First-principles data

formula; system; functional; remark; attractive interaction energy with a neighbouring Ru vacancy (negative if repulsive) [eV]; migration barrier into a neighboring Ru vacancy [eV]
Zn on Ru's site in amorphous Ru80P20; mean over sites; PBEsol on r²SCAN geometries; "not checked against measurements; a learned potential made the glass; sites were chosen for an easy hop of the host's atom"; 0.22; 0.36
platinum in place of an ruthenium atom in amorphous Ru50Zr50; arithmetic mean over sites; RPBE on r²SCAN geometries; "not checked against measurements; a learned potential made the glass; sites were chosen for an easy hop of the host's atom"; 0.05; 0.90